First-principles data

r2SCAN+rVV10 run on polar Pca2₁ Hf₀.₅Zr₀.₅O₂ containing Mg on 3.12% of cation sites together with compensating O-site vacancies on 1.56% of O sites, (111) layer biaxially strained by +1%, one Zr₁₆Hf₁₅MgO₆₃ quasirandom cell, no configurational averaging finished: ⟨Z*⟩ of Mg = 2.26 e, ⟨Z*⟩ of Hf = 5.21 e, ⟨Z*⟩ of Zr = 5.30 e, ⟨Z*⟩ of O = -2.62 e
r2SCAN+rVV10 run on tetragonal (P42/nmc) ZrO2 with Mg on 3.12% of the cation sites and Mo on 3.12% of the cation sites, stress-free, one quasi-random Zr30MgMoO64 cell finished: ⟨Z*⟩ of Mg = 2.34 e, ⟨Z*⟩ of Zr = 5.45 e, ⟨Z*⟩ of Mo = 5.83 e, ⟨Z*⟩ of O = -2.68 e
r2SCAN+rVV10 run on Mg-doped tetragonal (P42/nmc) Hf₀.₅Zr₀.₅O₂ with Mg on 6.25% of cation sites and compensating vacancies on 3.12% of O sites, epitaxially strained to the (001) plane of the polar phase at -2% biaxial strain, in its own lowest-energy orientation, single Hf₁₅Zr₁₅Mg₂O₆₂ SQS (remark: the tetragonal cell is distorted, and is tetragonal only on average) finished: ⟨Z*⟩ of Mg = 2.25 e, ⟨Z*⟩ of Hf = 5.20 e, ⟨Z*⟩ of Zr = 5.32 e, ⟨Z*⟩ of O = -2.62 e
r2SCAN+rVV10 run on polar Pca2₁ HfO₂ containing Mg on 3.12% of cation sites together with compensating O-site vacancies on 1.56% of O sites, (001) layer biaxially strained by +3%, one Hf₃₁MgO₆₃ quasirandom cell, no configurational averaging finished: ⟨Z*⟩ of Mg = 2.23 e, ⟨Z*⟩ of Hf = 5.16 e, ⟨Z*⟩ of O = -2.57 e
r2SCAN+rVV10 run on polar Pca2₁ ZrO₂ containing Mg on 3.12% of cation sites together with compensating O-site vacancies on 1.56% of O sites, (111) layer biaxially strained by +2%, one Zr₃₁MgO₆₃ quasirandom cell, no configurational averaging finished: ⟨Z*⟩ of Mg = 2.28 e, ⟨Z*⟩ of Zr = 5.34 e, ⟨Z*⟩ of O = -2.66 e